Calculated properties

a short-circuited TaN(111)/Hf₀.₅Zr₀.₅O₂(001)/TaN(111) capacitor with a polar Pca2_1 film and Ta-terminated electrodes (4 cation planes thick, ordered alloy, rock-salt TaN strained to fit the film, abrupt single-domain model, polarization counted from cubic fluorite, at the interface that the polarization points toward) was studied in r2SCAN+rVV10 (remark: not checked against measurements; an electrode reconstructed), where its areal density of O(film)–Ta(electrode) contacts equals 10.1 per nm², its minimum distance between O in the film and Ta in the electrode equals 2.01 Å, its average O–Ta contact length (O in the film, Ta in the electrode) equals 2.15 Å, its areal density of Zr(film)–Ta(electrode) contacts equals 16.4 per nm², its minimum distance between Zr in the film and Ta in the electrode equals 2.88 Å and its average Zr–Ta contact length (Zr in the film, Ta in the electrode) equals 3.36 Å.

a short-circuited TaN(111)/HfO₂(001)/TaN(111) capacitor with a polar Pca2_1 film and Ta-terminated electrodes (8 cation planes thick, rock-salt TaN strained to fit the film, abrupt single-domain model, polarization counted from cubic fluorite, at the interface that the polarization points toward) was studied in r2SCAN+rVV10 (remark: not checked against measurements; an electrode reconstructed), where its areal density of O(film)–Ta(electrode) contacts equals 12.7 per nm², its minimum distance between O in the film and Ta in the electrode equals 2.08 Å, its average O–Ta contact length (O in the film, Ta in the electrode) equals 2.17 Å, its areal density of Hf(film)–Ta(electrode) contacts equals 29.3 per nm², its minimum distance between Hf in the film and Ta in the electrode equals 2.83 Å and its average Hf–Ta contact length (Hf in the film, Ta in the electrode) equals 3.30 Å.